formula	space group	case	functional	remark	result	experiment
cubic TiN	Fm-3m	manganese diffusion by exchange with a vacancy, on the N sublattice, in a pair with one N vacancy	optB86b-vdW on r2SCAN geometries	not checked against measurements	solute-vacancy binding energy (positive if they attract) 0.24 eV	-
a free-standing (001) film of 6 cation layers cut from polar orthorhombic (Pca21) ZrO2	-	polar axis c, at +1.5% biaxial strain, with 1 × (OH⁻ added on the positive face and H⁺ added on the negative face) per 27 Å² cell	HSE06 on r2SCAN+rVV10 geometries	not checked against measurements; sensitive to the arrangement of H; the k-mesh can miss a band edge	ionisation energy (polarization's positive face) 7.36 eV; ionisation energy (polarization's negative face) 7.11 eV; electron affinity (polarization's positive face) 2.29 eV; electron affinity (polarization's negative face) 2.03 eV; computed band gap (counting any surface states) 5.08 eV	-
gaseous Si(OMe)3(iPr-amd)	-	iPr-amd: N,N'-diisopropylacetamidinato	PBE0-D3(BJ)	-	dipole moment 2.54 D; HOMO energy -6.27 eV; computed HOMO-LUMO gap 5.96 eV; zero-point energy 985.0 kJ/mol; standard entropy at 298 K 660 J/(mol K); harmonic wavenumber of the strongest infrared band 1714 cm-1	-
the gas-phase dissociation InMe2(NC4H8)⁺ → InMe(NC4H8) + CH3⁺	-	ligand: pyrrolidino	ωB97M-V//ωB97X-D3(BJ)	not checked against measurements	dissociation energy at 0 K 5.80 eV	-
rutile SnO$_2$	P4$_2$/mnm	carbon atom occupying an oxygen lattice site, charge -1, spin 1/2, about C2v symmetry, nucleus: O with 3 Sn at 2.07 Å, 3.42 Å from the atom with the most spin, mean of 2 alike	r2SCAN on HSE06 geometries	-	quadrupole coupling eQVzz/h of ¹⁷O 6.30 MHz; net spin on the atom (in its Voronoi cell) 0.009 electrons	-
individual Ru adatom on a one-atom-thick Ni overlayer lattice-matched to its Ru(0001) substrate	-	-	RPBE	not checked against measurements; the adatom is metastable, as it's lower once it enters or rearranges the surface; it may sink or react before it hops; it's partly embedded in the top layer; the added element's arrangement is assumed	hopping diffusion barrier in the easiest direction 0.284 eV; barrier for exchange with a surface atom 0.138 eV	-
SiO2 on Si(001) (model 3)	-	Si atom (bonded to 3 O at 1.62 to 1.64 Å and 1 Si at 2.43 Å; 5.8 Å from the defect's centre; 1.4 Å into the amorphous SiO2 from the interface) at a regular Si-Si bond with added H (charge +1; 1.1 Å into the Si from the interface) in a stack	HSE06 ΔSCF	atoms' shifts narrowly missed their lab check; one small model of the interface; the named bond stays whole, and another breaks; the frozen core made Si's shifts 12% too large in test molecules	core-level Si 2p binding-energy shift (relative to the same atom without the defect) 0.22 eV	-
clean Mo(110)	-	C atom (in C6H13S; bonded to 2 H and 2 C; one of 4 alike) of reacted HexSH (split into C6H13S (on Mo) and H (on Mo)), θ = 0.89 nm⁻²	r2SCAN on r2SCAN+rVV10 geometries	other products may be lower	Bader charge of C (ground state) 0.06 e; Bader charge of C (with the core hole, counting its charge) -1.09 e; adsorbate's gain of Bader electrons with the core hole (which overstates the charge transfer) 0.40; range of the initial-state C 1s shifts over the like atoms (highest less lowest) 0.43 eV	-
surface reaction chain-C6(ads) → CCCCC(ads) + C(ads) on the Si-terminated (111) surface of CoSi$_2$	-	chain-C6: a chain of bare carbon atoms	rev-vdW-DF2	the surface itself rearranges	C-C distance in the transition state (breaking bond) 2.06 Å; magnitude of the transition state's imaginary frequency (rigid slab) 254 cm-1; net Bader charge on the adsorbate in the transition state -5.81 e; zero-point correction to the forward barrier -0.06 eV	-
gas-phase dissociative ionization e⁻ + SeH(SMe) → SeH⁺ + SMe + 2 e⁻	-	-	PBE0-D3(BJ)//ωB97X-D3(BJ)	not checked against measurements	thermochemical threshold energy at 0 K 12.14 eV	-
self-trapped-hole peroxide state (q = +2) in a-In-Ga-Zn-O with In:Ga:Zn = 4:2:3	-	located within a few Å of an O atom contributing to the VBM, whose bonds were originally 1.83 Å to Ga and 1.89 and 1.92 Å to Zn, ε$_F$ at the CBM, relative to the defect-free host	r²SCAN	a learned potential made the glass; not checked against measurements, and a related check on crystals missed; one site in one model; the holes would rather be in the valence band	formation energy (charge +2) 2.43 eV	-
gas-phase ion-pair formation e⁻ + La(tBu)Cl2 → La(tBu)Cl⁺ (rearranged) + Cl⁻ + e⁻	-	-	PBE0-D3(BJ)//ωB97X-D3(BJ)	not checked against measurements	thermochemical threshold energy at 0 K 6.85 eV	-
monoclinic HfO$_2$	-	nitrogen-aluminum pair (N$_\text{O}$–Al$_\text{Hf}$), charge +3, spin 1/2, on the O site with 3 Hf at a mean 2.08 Å, about C1 symmetry, nucleus: Hf with 7 O at 2.05 to 2.29 Å, 3.21 Å from the atom with the most spin	DD-PBE0 on HSE06 geometries	the isotropic part lacks core polarization	isotropic ¹⁷⁷Hf hyperfine coupling a 27.8 MHz; axial ¹⁷⁷Hf hyperfine coupling b (A∥ = a + 2b) 3.00 MHz	-
bare W(110)	-	reaction Hf(MeCp)2Me(OMe) → Hf(MeCp)2(OMe)* + Me* (Hf(MeCp)2Me(OMe) = methoxo(methyl)bis(methylcyclopentadienyl)hafnium) at a full inhibitor layer of butanal (bound by butanal → C4H7O* + ½ H2; 4.0 per nm²), less one molecule per cell,, 1.48 nm² cell, gas at 10 Pa	transition-state theory on optB88-vdW//r2SCAN+rVV10	not checked against measurements; from a constrained structure, not a true saddle; the inhibitors move aside, over an unknown barrier; with estimated vibrations	log10 of the rate constant of the reaction from the adsorbed state in s⁻¹ (250 °C) -20.6	-
otherwise passivated Si(110):H surface	-	reaction SiH2Br2(g) → SiH2Br* + Br* (dissociative adsorption) at two bonded surface atoms (bare Si and bare Si), 1.25 nm² supercell	rev-vdW-DF2//r2SCAN+rVV10	not checked against measurements	adsorption energy before reaction (negative if bound) -0.54 eV; reaction energy (from the separated reactants to the product) -2.42 eV	-
the reactant complex of the gas-phase abstraction Al(CH3)2Cl + CH3 → Al(CH3)2 + CH3Cl	-	doublet	ωB97X-D3(BJ)	-	Al-Cl distance (bond that the reaction breaks) 2.13 Å; Al-Cl Mayer bond order (bond that the reaction breaks) 1.09; C-Cl distance (bond that the reaction forms) 3.39 Å; C-Cl Mayer bond order (bond that the reaction forms) 0.00	-
isolated neutral Kr–Tl atom pair	-	lowest state found, E(AB) − E(A) − E(B)	scalar-relativistic PBE0	not checked against measurements; lacks spin-orbit coupling, which matters here	interaction energy (1.8 Å apart) 12.80 eV; interaction energy (2 Å apart) 6.523 eV; interaction energy (2.2 Å apart) 3.338 eV; interaction energy (2.4 Å apart) 1.688 eV; interaction energy (2.6 Å apart) 0.831 eV; interaction energy (2.8 Å apart) 0.390 eV	-
2H-AlN	-	arsenic atom occupying an aluminum lattice site, lowest-energy structure taken separately for each charge	r²SCAN	not checked against measurements	lowest principal value of the elastic dipole (positive if it expands the crystal) (charge +2, Fermi level at the valence band top) -5.5 eV; middle principal value of the elastic dipole (positive if it expands the crystal) (charge +2, Fermi level at the valence band top) -5.5 eV; highest principal value of the elastic dipole (positive if it expands the crystal) (charge +2, Fermi level at the valence band top) 13.6 eV	-
Ru(0001)–amorphous SiO$_2$–Ru(0001) junction with O added at an areal density of 1.1 nm⁻²	-	O atom (bonded to 2 Si at 1.60 to 1.62 Å with an angle of 157°; 3.8 Å into the amorphous SiO2 from the electrode's outer plane) in a stack	PBEsol ΔSCF on r2SCAN geometries	atoms' shifts narrowly missed their lab check; one small model of the interface; the shift's zero is unsure by a few tenths of an eV	core-level O 1s binding-energy shift (relative to the mean line 3 to 5.5 Å from the metal in the amorphous SiO2) -0.09 eV; initial-state part of the O 1s shift (relative to the mean line 3 to 5.5 Å from the metal in the amorphous SiO2) -0.20 eV; final-state (screening) part of the O 1s shift (relative to the mean line 3 to 5.5 Å from the metal in the amorphous SiO2) 0.11 eV	-
β-HfF$_4$	-	-	r2SCAN+rVV10//rev-vdW-DF2	not checked against measurements; has imaginary modes	formation energy -4.12 eV/atom	formation enthalpy -461.4 kcal/mol (monoclinic, 298 K)
monoclinic Ga$_2$O$_3$	-	hydrogen-nitrogen pair (H$_\text{i}$–N$_\text{O}$), lowest-energy structure taken separately for each charge	HSE	the pair may not be bound; the supercell may bias an open shell's anisotropy; its two charges lie on unlike sites or axes; not checked against measurements	transition level above the valence band top at a hydrostatic volume change of -1.5% (+3/+2) 0.848 eV; transition level above the valence band top at a hydrostatic volume change of +1.5% (+3/+2) 0.928 eV; transition level above the valence band top at +2% biaxial strain in the (001) plane (+3/+2) 0.474 eV; transition level above the valence band top at -1% strain under uniaxial stress along [100] (+3/+2) 1.061 eV; transition level above the valence band top at +1% strain under uniaxial stress along [100] (+3/+2) 0.707 eV	-
V_O near the interfaces of SiO$_2$ on the two polar faces of 4H-SiC	-	4.0 Å into a-SiO$_2$ from interface 1, SiO$_2$/4H-SiC(0001) (Si face), 2 Si neighbors	HSE	one site in one model; a nearby site is lower; a lower state of another sort isn't counted; this method missed its lab check	effective correlation energy U (charge +1) -0.04 eV	-
Mn at the Σ11 (113)[1-10] symmetric tilt grain boundary in fcc Ir	-	substituting for Ir, 8.16 solute atoms per nm²	LDA + Landauer transport	the same calculation in r2SCAN missed its lab check on pure metals' clean boundaries; what a magnetic solute adds depends strongly on the functional; may not be converged	specific resistance of one spin channel alone (spin up) 0.717 fΩ m²; specific resistance of one spin channel alone (spin down) 1.28 fΩ m²	-
S substituting for Al at the coincidence interface of NiAl(110) with Ta-terminated WC-type TaN(0001)	-	one solute atom per 1.51 nm², matched at 13:20 surface cells, rotated by 16.1°, TaN strained by 1.5% and -0.6%	RPBE	the same calculation in r2SCAN missed its lab check; an idealized interface, with no sites tried inside the TaN; the conductor would break within itself first	Rice-Wang change in the work of separation per solute atom (negative if embrittling) (solute on the TaN fracture surface) -2.47 eV	-